DFT results

crystal, space group, case, theory, remark, result
Y3ZnN, Cmcm, -, DFT (r2SCAN), -, cell length a 3.574 Å; lattice parameter b 12.67 Å; lattice constant c 9.478 Å; density 5.357 g/cc; mean nearest-neighbor separation 2.561 Å; minimum atomic pair distance r_min 2.433 Å
orthorhombic GaAl2P3 (gallium aluminum phosphide), C2221, -, MACE-MPA-0+D3(BJ) (machine-learned potential), -, formation energy from the elements -0.52 eV/atom
tetragonal Y2Co3AlGe4 (yttrium cobalt aluminum germanide), P-4m2, "Al-site In, on 1 of 4 sublattice sites", SevenNet-l3i5 (machine-learned potential), -, substitutional energy 0.93 eV
Hf4Fe4Ir2Rh2AlIn3, Fmm2, -, hybrid DFT (HSE06), doubtful, computed Eg 0.64 eV
tetragonal GdPt2Si2 (gadolinium platinum silicide), P4/nmm, "(100) slab, film 6.3 angstroms in thickness", DFT-PBEsol, -, surface energy γ 1.58 J m⁻²
Mg2Ag3In, Cmmm, "neutral H interstitial, 36-atom cell, from the pure elements", DFT (LDA), doubtful: it includes the strain energy of another functional's geometry, formation energy 0.17 eV
hexagonal Hf6CoGa2 intermetallic, P-62m, "Hf-site Mo (13-fold site), doped with 5.56% molybdenum", DFT (r2SCAN), -, cell length a 7.683 Å; lattice constant c 3.307 Å; mean dopant–neighbour distance over the 13 closest atoms 3.061 Å; relative variation of the volume per atom -1.538 %
In2PAs, P-6m2, "(11-20) surface, 9.7 Å film", hybrid DFT (HSE06), doubtful: it includes the strain energy of another functional's geometry, surface energy γ 0.52 J m⁻²
tetragonal FePd2Cu intermetallic, I4/mmm, -, LDA (VWN), -, DOS within ~0.2 eV of EF 0.531 states/eV per atom; average band velocity magnitude at EF 4.254 10⁵ m/s; spin polarisation in the vicinity of the Fermi level -49.54 %; maximum atom-resolved spin moment 3.108 μB
La6AuGa, C2/m, "In substituting for Ga, 1 in 4", AM05, doubtful: it includes the strain energy of another functional's geometry, substitutional energy -0.39 eV
ScMoO4F, C2/m, -, DFT (r2SCAN), doubtful, average electron effective mass 1.76 mₑ
monoclinic Ge8S3Se4Te, Cm, "Se-site Br (site 2 of 4), on 1 of 12 sublattice sites", hybrid DFT (HSE06), -, computed widest gap in the density of states around EF 0.308 eV; computed highest occupied to lowest unoccupied eigenvalue gap 0.000 eV
In2Ga6Se7S, P3m1, -, r²SCAN+D3(BJ), -, cell length a 3.793 Å; lattice constant c 32.59 Å
trigonal Mg2NiO3 (magnesium nickel oxide), P-3m1, -, PBEsol+U, -, maximum atom-resolved spin moment 1.769 μB
tetragonal Ta5W4Ru intermetallic, P4/mmm, "(110) slab, film 9.0 angstroms in thickness", SCAN+rVV10, -, computed Eg 0.00 eV
monoclinic In5Al3As8 (indium aluminum arsenide), Pm, "neutral vacant In site (site 2 of 5), 32 atoms per supercell", MS-B86bl, doubtful, net spin magnetisation per cell 0.901 μB
orthorhombic Ga3NPAs(010), Imm2, film 7.4 angstroms in thickness, HSEsol, -, E_vac − E_VBM 5.08 eV
LaNiAgSi2, P4/nmm, "neutral La vacancy, 30-atom cell", N12, -, DOS within ~0.4 eV of EF 0.479 states/eV per atom
SrCa5Mg4, P4/mmm, "Hf substituting for Ca (site 2 of 3), 1 in 20", r²SCAN+SOC, -, DOS within ~0.4 eV of EF 0.890 states/eV per atom
rhombohedral InSnBr3 (indium tin bromide), R-3, -, hybrid DFT (HSE06), -, computed minimum direct band gap 2.642 eV; harmonic mean of the directional hole effective masses 0.546 mₑ
tetragonal SrZn2InGa intermetallic, I4mm, "(100) slab, film 6.6 angstroms in thickness", HSE12s, doubtful: it includes the strain energy of another functional's geometry, surface energy γ 0.85 J m⁻²
tetragonal Fe2Ni3Cu intermetallic, P4/mmm, -, EAM (force field), -, mean atomic volume 11.4 Å³ per atom
CdZn5S4Te2, P3m1, "neutral Zn vacancy (site 5 of 5), 36-atom cell", rMS-RPBEl, -, computed widest gap in the density of states around EF 1.160 eV; computed highest occupied to lowest unoccupied eigenvalue gap 0.000 eV
KTlSe2, I4/mcm, -, DFT (LDA), doubtful: it includes the strain energy of another functional's geometry, formation energy from the elements -0.63 eV/atom
cubic CoNiZn2 intermetallic, Fm-3m, "(110) slab, film 8.0 angstroms in thickness", PBEsol+DMFT, -, computed Eg 0.00 eV
Cd4Se3Te, P-4m2, "neutral Te vacancy, 32-atom cell", DFT-PBEsol, doubtful, computed widest gap in the density of states around EF 0.850 eV; computed highest occupied to lowest unoccupied eigenvalue gap 0.850 eV
AsP, P21/m, "sheet, 3 layers", r²SCAN+D3(BJ), -, cleavage energy 0.32 J m⁻²
monoclinic InGa5N6 (indium gallium nitride), C2, "(100) slab, film 9.7 angstroms in thickness", DFT (r2SCAN), -, conduction band minimum below the vacuum level 4.45 eV
monoclinic Y5ZrSb6 (yttrium zirconium antimonide), C2/m, "neutral native Y interstitial, 36 atoms per supercell", r²SCAN+SOC, -, DOS within ~0.4 eV of EF 0.409 states/eV per atom
orthorhombic SrLaNi10 intermetallic, Pmmm, "Ni-site Co (site 3 of 5), on 1 of 20 sublattice sites", DFT-PBEsol, -, DOS within ~0.4 eV of EF 1.327 states/eV per atom; spin polarisation in the vicinity of the Fermi level -37.17 %; net spin magnetisation per cell 7.96 μB; maximum atom-resolved spin moment 1.496 μB
monoclinic Ta2NbW3Al2 intermetallic, C2, -, DFT (r2SCAN), -, density 13.47 g/cc; mean nearest-neighbor separation 2.604 Å; cell length a 7.175 Å; lattice parameter b 7.206 Å; lattice constant c 5.055 Å; conventional unit-cell parameter β 90.28 degrees
monoclinic PtPdSi2 (platinum palladium silicide), P21/m, biaxially strained by -2% in the ordered crystal's own (100) plane, DFT-PBEsol, -, cell length a 5.669 Å; lattice parameter b 3.480 Å; lattice constant c 5.865 Å